Simulation summary

Formula  Symmetry  System  Theory  Remark  Result
CuPt-ordered In2AsSb  -  at 4 GPa  DFT-HSE06  -  near-Fermi-level density of states (DOS, window half-width ≈ 0.2 eV) 0.010 states/eV per atom
LiPd2Zn  Fm-3m, no. 225  -  DFT-PBEsol  -  E_f -0.56 eV per atom
C2H7N3O2  P-1  at 4 GPa  r²SCAN+D4  doubtful  hole effective mass m_h* harmonically averaged over directions 2.677 m0
LuNb2Al4  I4/mmm, no. 139  +1% biaxial strain in the (001) plane  vdW-DF2  -  volume per atom 19.3 Å³/atom
Sc5CoGa4  P4/mmm, no. 123  -3% biaxial strain in the (001) plane  PBEsol+DMFT  -  long-time d-shell moment in the paramagnet (maximum over sites) 0.441 Bohr magnetons; highest instantaneous on-site magnetic moment of the d electrons 1.479 Bohr magnetons; quasiparticle mass renormalization 1.300
Na2ScRuO6  Fm-3m, no. 225  -  DFT-r2SCAN  -  E_f -1.90 eV per atom
In3GaAl3P7  R3m, no. 160  +2% biaxial strain in the (0001) plane, other dimensions held  MACE-MPA-0 (machine-learned potential)  -  strain energy per atom 10.79 meV per atom; mean biaxial stress (tension positive) 3.577 GPa
BaLa2FeO6  R-3, no. 148  -  MACE-MPA-0 (machine-learned potential)  -  volume per atom 16.8 Å³/atom
Cu2MnGeS4  I-42m, no. 121  +2% biaxial strain in the (001) plane  SevenNet-0 (machine-learned potential)  -  strain energy per atom 2.825 meV per atom; mean biaxial stress (tension positive) 1.186 GPa
Ca3ScNSb2  Immm, no. 71  -  BEEF-vdW  -  near-Fermi-level density of states (DOS, window half-width ≈ 0.2 eV) 0.028 states/eV per atom
Hf3VRh4  I4/mmm  on the lattice of Nb3VRh4  DFT-PBEsol  -  magnetic moment 0.10 μB/atom
W2MnPtNi2  P4mm  -0.8% biaxial strain in the (100) plane  SOGGA  -  magnetic moment 0.00 μB/atom
Sn3SeTe2  P-3m1  +1% uniaxial strain along [0001], other dimensions held  DFT-PBEsol  without LO-TO splitting  top zone-centre optical mode 141 1/cm
AgAlGeO4  C2, no. 5  -  DFT-HSE06  -  E_f -1.91 eV per atom
CuAg  P21/m  -  HISS  without LO-TO splitting  top zone-centre optical mode 186 1/cm
Ba2CuO3  Immm, no. 71  +3.6% biaxial strain in the (001) plane  DFT-r2SCAN  -  optical reflectance for 589 nm light 12.23 %; index of refraction at 589 nm 2.054; optical extinction coefficient at a wavelength of 589 nm 0.181; index of refraction at 193 nm 2.075; optical extinction coefficient at a wavelength of 193 nm 0.665